{"compound": "V3BaO8", "space_group": "C2/m", "method": "DFT-PBEsol", "remark": "doubtful: the average over energy may be far from the value at the Fermi level itself, and can even change the other way", "density of states within about 0.4 eV of the Fermi level [states/eV per atom]": 0.308}
{"compound": "Fe2Co2Cu5Au3", "space_group": "Cm", "method": "DFT-HSE06", "density of states within about 0.4 eV of the Fermi level [states/eV per atom]": 0.264, "spin polarisation near the Fermi level [%]": -15.98, "largest spin moment on one atom [μB]": 3.256}
{"compound": "Nb2WTaSi4P4", "space_group": "I4mm", "method": "DFT-HSE06", "density of states within about 0.4 eV of the Fermi level [states/eV per atom]": 0.170}
{"compound": "Co8W3Mn", "space_group": "P-4m2", "system": "cell parameters taken from NbW3Co8", "method": "HSE12", "density of states within about 0.4 eV of the Fermi level [states/eV per atom]": 0.265, "spin polarisation near the Fermi level [%]": -23.82, "largest spin moment on one atom [μB]": 4.138}
{"compound": "ordered Hf0.25Zr0.75CoPtIn", "space_group": "P-43m", "system": "parallel magnetic moments", "method": "DFT-r2SCAN", "density of states within about 0.4 eV of the Fermi level [states/eV per atom]": 0.252, "spin polarisation near the Fermi level [%]": 51.62, "largest spin moment on one atom [μB]": 1.779}
{"compound": "ordered NbPtGe0.5Si0.5", "space_group": "Pmc21", "method": "OFR2", "density of states within about 0.4 eV of the Fermi level [states/eV per atom]": 0.566}
{"compound": "SnPt4Te10", "space_group": "C2/m", "system": "at 3 GPa", "method": "MVS", "density of states within about 0.4 eV of the Fermi level [states/eV per atom]": 0.287}
{"compound": "CoHfSi", "space_group": "Pnma", "system": "strained +5.4% in shear between [001] and [100]", "method": "DFT-PBEsol", "density of states within about 0.4 eV of the Fermi level [states/eV per atom]": 0.687, "energy relative to the unstrained cell [meV/atom]": 15.23, "shear stress [GPa]": 6.284}
{"compound": "Si6C5Sn", "space_group": "P3m1", "system": "P = 1.5 GPa", "method": "v2-sregTM", "density of states within about 0.4 eV of the Fermi level [states/eV per atom]": 0.239}
{"compound": "Co3Mn8Nb", "space_group": "P3m1", "method": "DFT-PBEsol", "density of states within about 0.4 eV of the Fermi level [states/eV per atom]": 1.310, "spin polarisation near the Fermi level [%]": 5.47, "largest spin moment on one atom [μB]": 1.329}
{"compound": "FeBiO4", "space_group": "I41md", "method": "DFT-PBEsol", "remark": "doubtful: two programs disagree under PBEsol", "density of states within about 0.4 eV of the Fermi level [states/eV per atom]": 0.244, "spin polarisation near the Fermi level [%]": -41.81}
{"compound": "FeSbO4", "space_group": "I41md", "method": "DFT-PBEsol", "density of states within about 0.4 eV of the Fermi level [states/eV per atom]": 0.362, "spin polarisation near the Fermi level [%]": -62.90, "largest spin moment on one atom [μB]": 2.557}
{"compound": "ReSnNb2Se8", "space_group": "Cm", "system": "+0.75% uniaxial strain parallel to [010]", "method": "r²SCAN+rVV10", "remark": "doubtful: the average over energy may be far from the value at the Fermi level itself, and can even change the other way", "density of states within about 0.4 eV of the Fermi level [states/eV per atom]": 0.338}
{"compound": "HfZr2Pd4Ge2Si2", "space_group": "Immm", "method": "DFT (LDA)", "density of states within about 0.4 eV of the Fermi level [states/eV per atom]": 0.371}
{"compound": "W2RuPt9", "space_group": "P4/mmm", "method": "r²SCAN-L", "density of states within about 0.4 eV of the Fermi level [states/eV per atom]": 1.212}
{"compound": "Si-II", "method": "DFT (LDA)", "density of states within about 0.4 eV of the Fermi level [states/eV per atom]": 0.357}